{"formula": "reaction Rh(chd)* + O* → Rh(cyclo[CH2CHCHCHCHCH])* + OH* on Rh(211)", "case": "chd: 1,3-cyclohexadiene", "xc": "harmonic transition-state theory on rev-vdW-DF2", "remark": "this method missed its lab check on barriers", "log10 of the forward rate constant in s⁻¹ (200 °C, per site at unit coverages)": 0.6, "log10 of the forward rate constant in s⁻¹ (300 °C, per site at unit coverages)": 2.9, "log10 of the forward rate constant in s⁻¹ (400 °C, per site at unit coverages)": 4.5, "log10 of the backward rate constant in s⁻¹ (300 °C, per site at unit coverages)": -1.7}